We ran r²SCAN on CrMnAl (I4mm) and found that its average DOS within approximately ±0.2 eV of the Fermi level is 0.507 states/eV per atom, its average vF is 3.347 10⁵ m/s, its isotropic shear modulus μ (Hill approximation) is 143.4 GPa, its modulus of elasticity (Hill average) is 352.5 GPa, its elastic stiffness coefficient c11 is 415.0 GPa and its elastic stiffness coefficient c12 is 104.7 GPa.
We ran r²SCAN on BaSb (P63/mmc) and found that its average DOS within approximately ±0.2 eV of the Fermi level is 1.264 states/eV per atom, its average vF is 3.096 10⁵ m/s and its relative energy vs. the P-62m polymorph is 373.6 meV/atom.
When ZnSnBi2 (Pmmn) (uniaxial [001] strain of +2%) is calculated with HSE06, the average DOS within approximately ±0.2 eV of the Fermi level is 0.390 states/eV per atom.
We ran PBEsol on MnIr2Si (Fm-3m) and found that its average DOS within approximately ±0.2 eV of the Fermi level is 0.585 states/eV per atom, its average vF is 2.980 10⁵ m/s, its spin polarization near the Fermi level is 3.79 % and its largest atomic spin magnetic moment is 3.586 μB.
When AuCuSO (R3m) is calculated with PBEsol, the average DOS within approximately ±0.2 eV of the Fermi level is 0.529 states/eV per atom and the average vF is 3.145 10⁵ m/s.
When HfZrSe2Te2 (P-3m1) (on the lattice of HfTiSe2Te2) is calculated with LDA (remark: doubtful), the average DOS within approximately ±0.2 eV of the Fermi level is 0.290 states/eV per atom.
We ran LDA on Mg2Au5P2 (P4/mmm) and found that its average DOS within approximately ±0.2 eV of the Fermi level is 0.277 states/eV per atom.
We ran LDA on WMnFeZn (F-43m) and found that its average DOS within approximately ±0.2 eV of the Fermi level is 1.073 states/eV per atom, its average vF is 1.834 10⁵ m/s, its spin polarization near the Fermi level is -50.44 % and its largest atomic spin magnetic moment is 0.449 μB.
We ran WC on Mo2Ga2C (P63/mmc) (uniaxial [0001] strain of -1.6%) and found that its average DOS within approximately ±0.2 eV of the Fermi level is 0.431 states/eV per atom.
We ran HISS on CsCl-type CoGa (under 5 GPa pressure) and found that its average DOS within approximately ±0.2 eV of the Fermi level is 0.235 states/eV per atom and its average vF is 3.893 10⁵ m/s.
We ran r2SCAN+rVV10 on Ga2B2N3As (P3m1) (under 6 GPa pressure) and found that its average DOS within approximately ±0.2 eV of the Fermi level is 0.221 states/eV per atom.
We ran vdW-DF-cx on Ag3BiSe4 (I-42m) (biaxial ε∥ = +1.2%, (001) plane) and found that its average DOS within approximately ±0.2 eV of the Fermi level is 0.659 states/eV per atom, its energy relative to the unstrained structure is 0.293 meV/atom and its mean in-plane stress σ∥ (positive = tensile) is 0.139 GPa.
We ran HSE06 on MnBSi (P21/m) and found that its average DOS within approximately ±0.2 eV of the Fermi level is 0.051 states/eV per atom.
We ran HSEsol on TiZn2Al5 (C2/m) (-2% biaxial strain in the (010) plane) and found that its average DOS within approximately ±0.2 eV of the Fermi level is 0.246 states/eV per atom, its energy relative to the unstrained structure is 7.802 meV/atom and its mean in-plane stress σ∥ (positive = tensile) is -4.190 GPa.
When TaVSi2As2 (P4mm) (biaxial ε∥ = +3.6%, (110) plane) is calculated with PBEsol, the average DOS within approximately ±0.2 eV of the Fermi level is 0.272 states/eV per atom, the energy relative to the unstrained structure is 44.10 meV/atom and the mean in-plane stress σ∥ (positive = tensile) is 12.11 GPa.
When Mg3NbAu4 (P4/mmm) (+2% equibiaxial strain in (001), other strain components zero) is calculated with r²SCAN, the average DOS within approximately ±0.2 eV of the Fermi level is 0.408 states/eV per atom, the energy relative to the unstrained structure is 9.670 meV/atom and the mean in-plane stress σ∥ (positive = tensile) is 4.181 GPa.
When Sc8Si (I4/mmm) (constrained to the Hf8Si lattice) is calculated with r2SCAN+SOC, the average DOS within approximately ±0.2 eV of the Fermi level is 1.588 states/eV per atom.
We ran OFR2 on ScNb2Al4 (I4/mmm) and found that its average DOS within approximately ±0.2 eV of the Fermi level is 0.440 states/eV per atom.
We ran BEEF-vdW on Sr2MnReO6 (Fm-3m) (under 4 GPa pressure) (remark: doubtful) and found that its average DOS within approximately ±0.2 eV of the Fermi level is 0.421 states/eV per atom, its spin polarization near the Fermi level is -25.56 % and its largest atomic spin magnetic moment is 3.308 μB.
When ordered Cu3Sn0.5Ge0.5 (P4/mmm) is calculated with r²SCAN, the average DOS within approximately ±0.2 eV of the Fermi level is 0.295 states/eV per atom.
We ran vdW-DF-C09 on CaAg2Si2 (I4/mmm) (+2.4% biaxial strain in the (100) plane, other dimensions held) and found that its average DOS within approximately ±0.2 eV of the Fermi level is 0.292 states/eV per atom, its energy relative to the unstrained structure is 14.00 meV/atom and its mean in-plane stress σ∥ (positive = tensile) is 4.570 GPa.
We ran r²SCAN on Co3PtCu (R3m) and found that its average DOS within approximately ±0.2 eV of the Fermi level is 0.685 states/eV per atom, its spin polarization near the Fermi level is -59.19 % and its largest atomic spin magnetic moment is 2.003 μB.
When Hg7Al (Fm-3m) (constrained to the Au7Al lattice) is calculated with PBEsol+D3(BJ)-ATM (remark: doubtful), the average DOS within approximately ±0.2 eV of the Fermi level is 0.260 states/eV per atom.
When Mn4NiAl5 (P4/mmm) is calculated with PBEsol, the average DOS within approximately ±0.2 eV of the Fermi level is 0.505 states/eV per atom, the spin polarization near the Fermi level is -32.53 % and the largest atomic spin magnetic moment is 2.222 μB.
When MgIrRhAl (F-43m) (biaxial ε∥ = +3%, (001) plane) is calculated with HSE06, the average DOS within approximately ±0.2 eV of the Fermi level is 0.215 states/eV per atom and the average vF is 11.20 10⁵ m/s.
We ran PBEsol+SOC on MgNbFe2 (Fm-3m) and found that its average DOS within approximately ±0.2 eV of the Fermi level is 1.156 states/eV per atom, its largest atomic spin magnetic moment is 0.703 μB and its largest absolute orbital contribution to an atom's magnetic moment is 0.042 μB.
When HfWN (P4/nmm) is calculated with r²SCAN, the average DOS within approximately ±0.2 eV of the Fermi level is 0.403 states/eV per atom, the elastic stiffness coefficient c11 is 510.3 GPa, the elastic stiffness coefficient c12 is 168.2 GPa, the elastic stiffness coefficient c13 is 176.3 GPa and the elastic stiffness coefficient c33 is 496.2 GPa.
When MnRu (Pm-3m) is calculated with MGGAC, the average DOS within approximately ±0.2 eV of the Fermi level is 0.487 states/eV per atom, the average vF is 6.379 10⁵ m/s, the spin polarization near the Fermi level is 55.22 % and the largest atomic spin magnetic moment is 3.447 μB.
When Zr2Co3Ni (R-3m) (biaxial ε∥ = +1.5%, (10-10) plane) is calculated with LDA, the average DOS within approximately ±0.2 eV of the Fermi level is 1.308 states/eV per atom.
We ran PBEsol on ScRhInAl4 (P4/mmm) and found that its average DOS within approximately ±0.2 eV of the Fermi level is 0.289 states/eV per atom, its isotropic shear modulus μ (Hill approximation) is 60.03 GPa, its modulus of elasticity (Hill average) is 150.9 GPa, its elastic stiffness coefficient c11 is 204.6 GPa, its elastic stiffness coefficient c12 is 46.77 GPa and its elastic stiffness coefficient c13 is 59.52 GPa.
When Ge2SnTe4 (C2/m) is calculated with MS-B86bl, the average DOS within approximately ±0.2 eV of the Fermi level is 0.403 states/eV per atom.
When Lu4FeZn3 (P4/mmm) (on the lattice of Sc4FeZn3) is calculated with HSEsol, the average DOS within approximately ±0.2 eV of the Fermi level is 0.515 states/eV per atom.